Simulation summary

We ran PET-OMat-S (machine-learned potential) on a La2Fe2P2N(110) slab (space group C2/m, monoclinic) (film 6.9 angstroms in thickness) and found that its surface energy γ is 1.1 J/m^2.

When a LaAu4AgGa2(11-20) slab (space group R-3m, rhombohedral) (film 8.9 angstroms in thickness) is calculated with r2SCAN+D4, the surface energy γ is 1.1 J/m^2.